| formula | symmetry | case | method | remark | result |
|---|---|---|---|---|---|
| AuIn₃Mg₄ | P4/mmm, tetragonal | Mössbauer signal from 197Au nuclei | DFT-r2SCAN | - | Mössbauer quadrupole splitting of gold 0.89 mm/s; principal EFG component V_zz at the Au site 8.36 ×10²¹ V/m²; asymmetry parameter η of the Au EFG tensor 0.00 |
| ordered Ga₀.₅Al₀.₅N | Pmc2₁, orthorhombic | Al self-interstitial (Alᵢ), in the growth that favours it most | r2SCAN with HSE06 band edges | - | E_form at the VBM (q = +2) 2.72 eV; E_form at the VBM (q = +1) 5.06 eV; E_form at the VBM (q = -1) 12.95 eV |
| beta-O₅SV | Pnma, orthorhombic | at 300 K | r2SCAN+U | - | median speed of heat-carrying phonons along the highest-κ direction 2.7 km/s; median lifetime of phonons carrying heat along the best-conducting direction 3.0 ps |
| AuK₄P₂Rb | P6₃/mmc, hexagonal | - | r2SCAN+rVV10 | - | principal EFG component V_zz at the Au site -65.1 ×10²¹ V/m²; asymmetry parameter η of the Au EFG tensor 0.00 |
| CeLiPb₂Se₄ | P2/m, monoclinic | - | r2SCAN+rVV10 | - | Se 4p electron count per atom (filled states) 4.7; mean energy of the filled selenium 4p states measured from the valence band edge -2.75 eV |
| AlFe₈Hf₃ | R3m, rhombohedral | - | r2SCAN+SOC | - | Al orbital magnetic moment (spin quantization axis along c) -0.004 μ_B; local orbital moment on Al for spin quantisation along the a axis -0.003 μ_B |
| SnYZn | P6₃/mmc, hexagonal | - | HSE06+SOC | - | undoped thermopower S at room temperature with relaxation time inversely proportional to the DOS -9 μV K⁻¹ |
| La₂PtTe | R3̄m, rhombohedral | - | r2SCAN+rVV10 | - | principal EFG component V_zz at the Pt site -4.19 ×10²¹ V/m²; asymmetry parameter η of the Pt EFG tensor 0.00 |
| Ba₄O₁₂Ti₃U | I4/mmm, tetragonal | - | r2SCAN+U shifted to the HSE06 gap | - | absorption threshold for vertical transitions at α = 10 μm⁻¹ 2.10 eV |
| tantalum nitride (101̄0) (P6̄2m)/AlInN₂ (100) (Pmc2₁) [wurtzite (11-20)] contact | - | - | r2SCAN+rVV10 with HSE06 band edges | this method failed a lab check: a barrier's change between two metals on one substrate | electron Schottky barrier 0.67 eV; hole Schottky barrier 1.84 eV |
| Al₂FeIr₂NiTi₂ | P4̄m2, tetragonal | - | r2SCAN+SOC | - | magnetocrystalline anisotropy constant 1.65 MJ/m³; magnetocrystalline anisotropy (MCA) 1.1 meV per magnetic atom |
| Y2MoO3(SeO3)3 | P-1 | Nb on Mo's site, in the growth that favours it most | r2SCAN with HSE06 band edges | further charges may be stable | formation energy (E_F = E_g/2) 0.76 eV |
| CdZnTe₂ (001) (P4̄m2) [zincblende (100)]/indium arsenide (100) (F4̄3m), lattice match 3 | - | - | r2SCAN+rVV10 | not checked against measurements | valence band step from InAs to CdZnTe₂ 0.18 eV |
| B₂FeNb₂Ru₅ | P4/mbm, tetragonal | - | r2SCAN+SOC | - | magnetocrystalline anisotropy constant 0.22 MJ/m³; magnetocrystalline anisotropy (MCA) 0.18 meV per magnetic atom |
| Sc3NiIr2Sn3 | P-62m | - | DFT-r2SCAN | - | principal EFG component V_zz at the Ir site 34.5 ×10²¹ V/m²; asymmetry parameter η of the Ir EFG tensor 0.00; Ir quadrupolar coupling constant C_Q (absolute value) 680 MHz; highest Ir NQR frequency 340 MHz |
| zinc-blende GaAs | F-43m | Ga on As's site next to Se on As's site | DFT-HSE06 | shallow levels aren't counted | highest thermodynamically stable charge state 1 e; lowest stable charge state -1 e |
| CaIr3Si2 | P6/mmm | - | DFT-r2SCAN | - | principal EFG component V_zz at the Ir site 14.0 ×10²¹ V/m²; asymmetry parameter η of the Ir EFG tensor 0.24 |
| Cs₉InO₄ | I4/mcm, tetragonal | - | r2SCAN+rVV10 | - | E_form -1.10 eV/atom |
| GeNiO₃ | Pmma, orthorhombic | - | r2SCAN+U | - | mean atomic spin moment of nickel including its induced spin density 2 μ_B |
| AuFe₂Ni₉ | P4/mmm, tetragonal | Mössbauer signal from 197Au nuclei | DFT-r2SCAN | - | Mössbauer quadrupole splitting of gold 0.02 mm/s |
| CuInSe₂ | P3m1, trigonal | - | r2SCAN+rVV10 | - | rms displacement of Cu along c at 298 K 0.155 Å; rms displacement of Cu perpendicular to c at 298 K 0.145 Å; rms displacement of In along c at 298 K 0.117 Å; rms displacement of In perpendicular to c at 298 K 0.122 Å; rms displacement of Se along c at 298 K 0.111 Å; rms displacement of Se perpendicular to c at 298 K 0.120 Å |
| MgAu2F12 | P-4m2 | - | r2SCAN+rVV10 | - | principal EFG component V_zz at the Au site -18.3 ×10²¹ V/m²; asymmetry parameter η of the Au EFG tensor 0.02 |
| IrMg₄Ni | P4/mmm, tetragonal | - | DFT-r2SCAN | - | Ir quadrupolar coupling constant C_Q (absolute value) 284 MHz; highest Ir NQR frequency 142 MHz |
| O₆Pt₃Zn | Cmmm, orthorhombic | F at the O position (F_O), site 4j at 0 0.15 0.5, in equilibrium with the phases into which the crystal would decompose | r2SCAN with HSE06 band edges | further charges may be stable | E_form at the VBM (q = -1) 2.61 eV |